Computed values

quartz (silicon(IV) oxide) in P3221, O_i-S_O complex, net charge -2 e
functional: r2SCAN meta-GGA
remark: such values missed their lab check; the frozen core may make Si's shifts 10 to 20% too large
initial-state Si 2p core-level binding energy shift relative to the pristine crystal for an atom 0.7 Å from the defect center: -2.20 eV
initial-state Si 2p core-level binding energy shift relative to the pristine crystal for an atom 3.0 Å from the defect center: -1.55 eV
initial-state Si 2p core-level binding energy shift relative to the pristine crystal for an atom 3.1 Å from the defect center: -1.45 eV
initial-state Si 2p core-level binding energy shift relative to the pristine crystal for an atom 3.7 Å from the defect center: -2.50 eV
initial-state Si 2p core-level binding energy shift relative to the pristine crystal for an atom 4.0 Å from the defect center: -1.63 eV
initial-state Si 2p core-level binding energy shift relative to the pristine crystal for an atom 4.1 Å from the defect center: -1.61 eV

diamond cubic elemental silicon in Fd-3m, Cu_i-Sn_Si complex, net charge +1 e
functional: r2SCAN meta-GGA
remark: such values missed their lab check; one k-point can split like atoms by about 0.3 eV; the frozen core may make Si's shifts 10 to 20% too large
ΔEB(Si 2p) relative to the perfect crystal (initial state, mean of 2 atoms 2.1 Å from the defect centre): 0.43 eV
ΔEB(Si 2p) relative to the perfect crystal (initial state, mean of 4 atoms 3.1 Å from the defect centre): 0.46 eV
ΔEB(Si 2p) relative to the perfect crystal (initial state, mean of 2 atoms 3.4 Å from the defect centre): 0.55 eV
ΔEB(Si 2p) relative to the perfect crystal (initial state, mean of 2 atoms 3.5 Å from the defect centre): 0.20 eV
initial-state Si 2p core-level binding energy shift relative to the pristine crystal for an atom 4.2 Å from the defect center: 0.48 eV
ΔEB(Si 2p) relative to the perfect crystal (initial state, mean of 3 atoms 4.9 Å from the defect centre): 0.21 eV

β-Si3N4 in P63/m, Y on Si's site, charge -1
functional: r2SCAN meta-GGA
remark: such values missed their lab check; the frozen core may make Si's shifts 10 to 20% too large
initial-state ΔEB(Si 2p) w.r.t. perfect crystal (avg. of 2 atoms at r = 3.0 Å from defect center, lower-valued of 2 site types at this r): -0.87 eV
initial-state chemical shift of the silicon 2p binding energy, referenced to the perfect lattice, for the atom with the higher value of 2 distinct kinds lying 3.0 Å from the centre of the defect: -0.74 eV
ΔEB(Si 2p) relative to the perfect crystal (initial state, mean of 2 atoms 3.1 Å from the defect centre): -0.77 eV
initial-state Si 2p core-level binding energy shift relative to the pristine crystal for an atom 3.2 Å from the defect center: -0.90 eV
ΔEB(Si 2p) relative to the perfect crystal (initial state, mean of 2 atoms 3.3 Å from the defect centre): -0.79 eV

4H-carborundum, Y_Si center, 4H, q = -1, Si site (4 × C at 1.88–1.89 Å)
functional: r2SCAN meta-GGA
remark: such values missed their lab check; the frozen core may make Si's shifts 10 to 20% too large
ΔEB(Si 2p) relative to the perfect crystal (initial state, mean of 9 atoms 3.1 Å from the defect centre): -0.51 eV
initial-state Si 2p core-level binding energy shift relative to the pristine crystal for an atom 3.2 Å from the defect center: -0.46 eV